DFT results

Y4NiAl3 (P4/mmm) was studied in DFT (r2SCAN), where its net magnetic moment μ equals 0.00 μ_B/atom.
Within r2SCAN+U, triclinic F11 Ni6 O1 (P1) is found to have a net magnetic moment μ of 0.00 μ_B/atom.
Within DFT (r2SCAN), tetragonal As2 Ni1 Sr1 V1 (I-4m2) is found to have a net magnetic moment μ of 0.00 μ_B/atom.
TlCeCu2F8 (I422) was studied in r2SCAN+U, where its net magnetic moment μ equals 0.08 μ_B/atom.
Within DFT (r2SCAN), Zr2CoAu (Amm2) is found to have a net magnetic moment μ of 0.00 μ_B/atom.
Within r2SCAN+U, triclinic O24 P6 V7 (P-1) is found to have a net magnetic moment μ of 0.00 μ_B/atom.
Na2PaNpTe4 (P2/m) was studied in r2SCAN+rVV10, where its net magnetic moment μ equals 0.00 μ_B/atom.
monoclinic Eu2 Fe1 O6 Sb1 (C2/m) was studied in r2SCAN+U, where its net magnetic moment μ equals 0.90 μ_B/atom.
rhombohedral Cl8 Cs1 Np1 Zn2 (R-3) was studied in r2SCAN+rVV10, where its net magnetic moment μ equals 0.33 μ_B/atom.
Within DFT (r2SCAN), triclinic Ag2 Ge1 Ni1 S4 (P1) is found to have a net magnetic moment μ of 0.00 μ_B/atom.
LaNiRhAs2 (P4/nmm) was studied in DFT (r2SCAN), where its net magnetic moment μ equals 0.00 μ_B/atom.
monoclinic Ag2 F4 O2 Tc1 (C2/m) was studied in DFT (r2SCAN), where its net magnetic moment μ equals 0.11 μ_B/atom.